{"formula": "CuAu-type InGaAs₂", "case": "Si hopping between interstitial positions, an ordered alloy, path: the lowest for long-range travel within one plane, charge +2", "xc": "HSE06", "remark": "a rival form or path lies close; not checked against measurements", "pressure derivative of the migration barrier, dE_m/dP [Å³]": 5.8, "strain derivative of the migration barrier for biaxial strain in the (001) plane (tensile positive) [meV/%]": -91, "minimum strain derivative of the migration barrier over orientations, for tensile strain under uniaxial stress along [100] of the tetragonal cell [meV/%]": -103, "maximum strain derivative of the migration barrier over orientations, for tensile strain under uniaxial stress along [100] of the tetragonal cell [meV/%]": 14}
{"formula": "HZO", "sg": "Pc", "case": "Ag hopping between interstitial positions, an ordered alloy, path: the lowest for long-range travel along one line, charge +1", "xc": "r2SCAN", "remark": "a rival form or path lies close; not checked against measurements", "pressure derivative of the migration barrier, dE_m/dP [Å³]": 3.4, "strain derivative of the migration barrier for biaxial strain in the (001) plane (tensile positive) [meV/%]": -145, "slope of the hopping barrier versus tensile strain for uniaxial loading along [100] [meV/%]": -88}
{"formula": "bixbyite In2O3", "sg": "Ia-3", "case": "Cl migration by the vacancy mechanism, path: the lowest for long-range travel, on O's site, paired with a vacancy of O, charge +3", "xc": "PBEsol", "remark": "a rival form or path lies close; not checked against measurements", "pressure derivative of the migration barrier, dE_m/dP [Å³]": 5.7, "lowest slope of migration energy vs. tensile biaxial strain in the (001) plane among hop orientations [meV/%]": -100, "dE_m/dε for in-plane biaxial strain, (001) plane (ε > 0 in tension, max. over orientations) [meV/%]": -27, "lower limit over orientations of the slope of hopping barrier versus tensile strain, uniaxial loading along [110] [meV/%]": -107, "highest change in migration barrier per unit tensile strain over all orientations, uniaxial stress along [110] [meV/%]": 78}
{"formula": "θ-aluminum oxide", "sg": "C2/m", "case": "diffusion of Al-site Si via Al vacancies, path: the lowest for long-range travel along one line, charge -2", "xc": "PBEsol", "remark": "a rival form or path lies close; not checked against measurements", "pressure derivative of the migration barrier, dE_m/dP [Å³]": -1.0, "strain derivative of the migration barrier for biaxial strain in the (001) plane (tensile positive) [meV/%]": -61, "slope of the hopping barrier versus tensile strain for uniaxial loading along [100] [meV/%]": 116}
{"formula": "fcc aluminum", "case": "diffusion of Al-site Ge via Al vacancies, path: the lowest for long-range travel", "xc": "r2SCAN", "remark": "the same calculation in PBEsol missed its lab check", "pressure derivative of the migration barrier, dE_m/dP [Å³]": 3.9, "lowest slope of migration energy vs. tensile biaxial strain in the (111) plane among hop orientations [meV/%]": -31, "dE_m/dε for in-plane biaxial strain, (111) plane (ε > 0 in tension, max. over orientations) [meV/%]": -17, "lower limit over orientations of the slope of hopping barrier versus tensile strain, uniaxial loading along [100] [meV/%]": -46, "highest change in migration barrier per unit tensile strain over all orientations, uniaxial stress along [100] [meV/%]": 11}
{"formula": "hcp ruthenium", "case": "diffusion of Ru-site Sn via Ru vacancies, path: the lowest for long-range travel", "xc": "RPBE", "remark": "a rival form or path lies close; the same calculation in PBEsol missed its lab check", "pressure derivative of the migration barrier, dE_m/dP [Å³]": 3.0, "strain derivative of the migration barrier for biaxial strain in the (001) plane (tensile positive) [meV/%]": -64, "lower limit over orientations of the slope of hopping barrier versus tensile strain, uniaxial loading along [100] [meV/%]": -62, "highest change in migration barrier per unit tensile strain over all orientations, uniaxial stress along [100] [meV/%]": 52}
{"formula": "bcc molybdenum", "case": "diffusion of Mo-site Re via Mo vacancies, path: the lowest for long-range travel", "xc": "PBEsol", "remark": "a rival form or path lies close; this method missed its lab check", "pressure derivative of the migration barrier, dE_m/dP [Å³]": -0.1, "lowest slope of migration energy vs. tensile biaxial strain in the (110) plane among hop orientations [meV/%]": -25, "dE_m/dε for in-plane biaxial strain, (110) plane (ε > 0 in tension, max. over orientations) [meV/%]": 29, "slope of the hopping barrier versus tensile strain for uniaxial loading along [100] [meV/%]": 1}
{"formula": "wurtzite aluminum nitride", "sg": "P6₃mc", "case": "diffusion of Al-site Ga via Al vacancies, path: the lowest for long-range travel within one plane, charge -3", "xc": "r2SCAN", "remark": "a rival form or path lies close; not checked against measurements", "pressure derivative of the migration barrier, dE_m/dP [Å³]": -2.7, "strain derivative of the migration barrier for biaxial strain in the (001) plane (tensile positive) [meV/%]": 114, "lower limit over orientations of the slope of hopping barrier versus tensile strain, uniaxial loading along [100] [meV/%]": -14, "highest change in migration barrier per unit tensile strain over all orientations, uniaxial stress along [100] [meV/%]": 147}
{"formula": "face-centered cubic iridium", "case": "diffusion of Ir-site Ag via Ir vacancies, path: the lowest for long-range travel", "xc": "PBEsol", "remark": "this method missed its lab check", "pressure derivative of the migration barrier, dE_m/dP [Å³]": 3.3, "lowest slope of migration energy vs. tensile biaxial strain in the (111) plane among hop orientations [meV/%]": -158, "dE_m/dε for in-plane biaxial strain, (111) plane (ε > 0 in tension, max. over orientations) [meV/%]": -77, "lower limit over orientations of the slope of hopping barrier versus tensile strain, uniaxial loading along [100] [meV/%]": -194, "highest change in migration barrier per unit tensile strain over all orientations, uniaxial stress along [100] [meV/%]": 63}
{"formula": "anatase titanium dioxide", "sg": "I4₁/amd", "case": "diffusion of O-site C via O vacancies, path: the lowest for long-range travel along one line, charge 0", "xc": "r2SCAN", "remark": "a rival form or path lies close; not checked against measurements", "pressure derivative of the migration barrier, dE_m/dP [Å³]": 1.2, "strain derivative of the migration barrier for biaxial strain in the (001) plane (tensile positive) [meV/%]": -33, "lower limit over orientations of the slope of hopping barrier versus tensile strain, uniaxial loading along [100] [meV/%]": -63, "highest change in migration barrier per unit tensile strain over all orientations, uniaxial stress along [100] [meV/%]": 36}
{"formula": "diamond (carbon)", "case": "Ge hopping between interstitial positions, path: the lowest for long-range travel, charge +2", "xc": "HSE06", "remark": "a rival form or path lies close; the same calculation in r2SCAN missed its lab check", "pressure derivative of the migration barrier, dE_m/dP [Å³]": -0.7, "lowest slope of migration energy vs. tensile biaxial strain in the (001) plane among hop orientations [meV/%]": 15, "dE_m/dε for in-plane biaxial strain, (001) plane (ε > 0 in tension, max. over orientations) [meV/%]": 64, "lower limit over orientations of the slope of hopping barrier versus tensile strain, uniaxial loading along [110] [meV/%]": -346, "highest change in migration barrier per unit tensile strain over all orientations, uniaxial stress along [110] [meV/%]": 368}
{"formula": "zinc-blende gallium arsenide", "case": "O hopping between interstitial positions, path: the lowest for long-range travel, charge 0", "xc": "HSE06", "remark": "the same calculation in r2SCAN missed its lab check", "pressure derivative of the migration barrier, dE_m/dP [Å³]": -0.1, "lowest slope of migration energy vs. tensile biaxial strain in the (001) plane among hop orientations [meV/%]": -18, "dE_m/dε for in-plane biaxial strain, (001) plane (ε > 0 in tension, max. over orientations) [meV/%]": 37, "lower limit over orientations of the slope of hopping barrier versus tensile strain, uniaxial loading along [110] [meV/%]": -9, "highest change in migration barrier per unit tensile strain over all orientations, uniaxial stress along [110] [meV/%]": 38}
{"formula": "MnP-type nickel monosilicide", "case": "B hopping between interstitial positions, path: the lowest for long-range travel along one line", "xc": "r2SCAN", "remark": "a rival form or path lies close; not checked against measurements", "pressure derivative of the migration barrier, dE_m/dP [Å³]": 4.4, "strain derivative of the migration barrier for biaxial strain in the (001) plane (tensile positive) [meV/%]": -23, "slope of the hopping barrier versus tensile strain for uniaxial loading along [100] [meV/%]": -33}
{"formula": "hexagonal gallium nitride", "case": "Al hopping between interstitial positions, path: the lowest for long-range travel within one plane, charge +1", "xc": "HSE06", "remark": "a rival form or path lies close; not checked against measurements", "pressure derivative of the migration barrier, dE_m/dP [Å³]": 0.5, "strain derivative of the migration barrier for biaxial strain in the (001) plane (tensile positive) [meV/%]": -74, "lower limit over orientations of the slope of hopping barrier versus tensile strain, uniaxial loading along [100] [meV/%]": -82, "highest change in migration barrier per unit tensile strain over all orientations, uniaxial stress along [100] [meV/%]": 30}
{"formula": "monoclinic ZrO2", "sg": "P21/c", "case": "Ru migration by the interstitial mechanism, path: the lowest for long-range travel within one plane, charge +1", "xc": "PBEsol", "remark": "a rival form or path lies close; not checked against measurements", "pressure derivative of the migration barrier, dE_m/dP [Å³]": -1.1}
{"formula": "3C-gallium phosphide", "case": "Si hopping between interstitial positions, path: the lowest for long-range travel, charge +2", "xc": "HSE06", "remark": "a rival form or path lies close; not checked against measurements", "pressure derivative of the migration barrier, dE_m/dP [Å³]": -1.7, "lowest slope of migration energy vs. tensile biaxial strain in the (001) plane among hop orientations [meV/%]": -7, "dE_m/dε for in-plane biaxial strain, (001) plane (ε > 0 in tension, max. over orientations) [meV/%]": 47, "lower limit over orientations of the slope of hopping barrier versus tensile strain, uniaxial loading along [110] [meV/%]": -88, "highest change in migration barrier per unit tensile strain over all orientations, uniaxial stress along [110] [meV/%]": 81}
{"formula": "diamond cubic silicon", "case": "diffusion of Si-site Ga via Si vacancies, path: the lowest for long-range travel, charge -1", "xc": "DD-r2SCAN", "remark": "the same calculation in r2SCAN missed its lab check", "pressure derivative of the migration barrier, dE_m/dP [Å³]": -14.2, "lowest slope of migration energy vs. tensile biaxial strain in the (001) plane among hop orientations [meV/%]": 109, "dE_m/dε for in-plane biaxial strain, (001) plane (ε > 0 in tension, max. over orientations) [meV/%]": 114, "lower limit over orientations of the slope of hopping barrier versus tensile strain, uniaxial loading along [110] [meV/%]": -17, "highest change in migration barrier per unit tensile strain over all orientations, uniaxial stress along [110] [meV/%]": 123}
{"formula": "fcc nickel", "case": "F hopping between interstitial positions, path: the lowest for long-range travel", "xc": "PBEsol", "remark": "the same calculation in RPBE missed its lab check", "pressure derivative of the migration barrier, dE_m/dP [Å³]": -0.5, "lowest slope of migration energy vs. tensile biaxial strain in the (111) plane among hop orientations [meV/%]": 10, "dE_m/dε for in-plane biaxial strain, (111) plane (ε > 0 in tension, max. over orientations) [meV/%]": 10, "slope of the hopping barrier versus tensile strain for uniaxial loading along [100] [meV/%]": 2}
{"formula": "β-Si3N4", "sg": "P63/m", "case": "S migration by the vacancy mechanism, path: the lowest for long-range travel, on N's site, paired with a vacancy of N, charge +2", "xc": "PBEsol", "remark": "a rival form or path lies close; not checked against measurements", "pressure derivative of the migration barrier, dE_m/dP [Å³]": 2.8, "strain derivative of the migration barrier for biaxial strain in the (001) plane (tensile positive) [meV/%]": -221, "lower limit over orientations of the slope of hopping barrier versus tensile strain, uniaxial loading along [100] [meV/%]": -248, "highest change in migration barrier per unit tensile strain over all orientations, uniaxial stress along [100] [meV/%]": 146}
{"formula": "IGZO", "sg": "P2/m", "case": "Na hopping between interstitial positions, with its cations ordered, path: the lowest for long-range travel along one line, charge +1", "xc": "PBEsol", "remark": "a rival form or path lies close; not checked against measurements", "pressure derivative of the migration barrier, dE_m/dP [Å³]": 5.6, "strain derivative of the migration barrier for biaxial strain in the (001) plane (tensile positive) [meV/%]": 61, "slope of the hopping barrier versus tensile strain for uniaxial loading along [100] [meV/%]": -36}
{"formula": "4H-silicon carbide", "case": "diffusion of C-site O via C vacancies, path: the lowest for long-range travel within one plane, charge 0", "xc": "HSE06", "remark": "a rival form or path lies close; not checked against measurements", "pressure derivative of the migration barrier, dE_m/dP [Å³]": 2.3, "strain derivative of the migration barrier for biaxial strain in the (001) plane (tensile positive) [meV/%]": -124, "lower limit over orientations of the slope of hopping barrier versus tensile strain, uniaxial loading along [100] [meV/%]": -163, "highest change in migration barrier per unit tensile strain over all orientations, uniaxial stress along [100] [meV/%]": 19}
{"formula": "rhodium metal", "sg": "Fm-3m", "case": "diffusion of Rh-site Zn via Rh vacancies, path: the lowest for long-range travel", "xc": "r2SCAN", "remark": "a rival form or path lies close; the same calculation in PBEsol missed its lab check", "pressure derivative of the migration barrier, dE_m/dP [Å³]": 2.1, "lowest slope of migration energy vs. tensile biaxial strain in the (111) plane among hop orientations [meV/%]": -72, "dE_m/dε for in-plane biaxial strain, (111) plane (ε > 0 in tension, max. over orientations) [meV/%]": -46, "lower limit over orientations of the slope of hopping barrier versus tensile strain, uniaxial loading along [100] [meV/%]": -107, "highest change in migration barrier per unit tensile strain over all orientations, uniaxial stress along [100] [meV/%]": 32}
{"formula": "C54-titanium disilicide", "case": "He hopping between interstitial positions, path: the lowest for long-range travel", "xc": "RPBE", "remark": "a rival form or path lies close; not checked against measurements", "pressure derivative of the migration barrier, dE_m/dP [Å³]": 1.4, "strain derivative of the migration barrier for biaxial strain in the (001) plane (tensile positive) [meV/%]": -27, "slope of the hopping barrier versus tensile strain for uniaxial loading along [100] [meV/%]": -30}
{"formula": "beta-Ga2O3", "sg": "C2/m", "case": "Sn migration by the interstitial mechanism, path: the lowest for long-range travel along one line, charge +2", "xc": "HSE06", "remark": "a rival form or path lies close; not checked against measurements", "pressure derivative of the migration barrier, dE_m/dP [Å³]": 2.0, "strain derivative of the migration barrier for biaxial strain in the (001) plane (tensile positive) [meV/%]": 113, "slope of the hopping barrier versus tensile strain for uniaxial loading along [100] [meV/%]": -44}